First-principles data

Compound & System & Theory & Remark & Result \\
\hline
sulfur diffusion in bulk face-centered cubic gold & - & RPBE & the same calculation in r2SCAN missed its lab check & energy of substitutional S above the most favourable S configuration there 0.00 eV; relative energy of the substitutional S–vacancy pair on Au sites, referenced to the most stable S state there 0.04 eV; ΔE$_{int}$ for S (interstitial or interstitialcy, relative to the most stable S state there) 0.95 eV \\
S diffusion along the coincident-site Ru(0001)/TiN(111) heterointerface (N-terminated TiN) & matched at 16:13 surface cells, rotated by 13.9°, TiN strained by 0.3% and 0.3% & r2SCAN & this method missed its lab check; an idealized interface & energy of substitutional S above the most favourable S configuration there 0.00 eV; relative energy of the substitutional S–vacancy pair on Ru sites, referenced to the most stable S state there 0.58 eV \\